First-principles data

Within r2SCAN+rVV10, the initially bare amorphous HfO$_2$ surface at an adsorbed HF coverage of 15.1 nm⁻² (cell area 1.20 nm²) (remark: a rebuilt layer, which a real surface needn't reach; from a provisional projection; one patch of a glass that a learned potential made) is found to have a mean ICOHP of the intact back bonds to Hf before the modification (surface O bonded to 2 H of the added atoms) of -4.04 eV and a mean ICOHP of the intact back bonds to Hf after the modification (surface O bonded to 2 H of the added atoms) of -3.18 eV.